{"compound": "CuAgScY", "space_group": "#216", "method": "rev-vdW-DF2", "remark": "doubtful", "Fermi velocity averaged over the Fermi surface [10⁵ m/s]": 3.919}
{"compound": "Mn2VNb", "space_group": "#123", "method": "vdW-DF2", "remark": "doubtful", "Fermi velocity averaged over the Fermi surface [10⁵ m/s]": 4.091}
{"compound": "yttrium hypocarbide electride", "space_group": "#166", "method": "r2SCAN+SOC", "Fermi velocity averaged over the Fermi surface [10⁵ m/s]": 2.288}
{"compound": "Zr2FeIn", "space_group": "P4/mmm", "method": "DFT (LDA)", "remark": "doubtful", "Fermi velocity averaged over the Fermi surface [10⁵ m/s]": 2.535}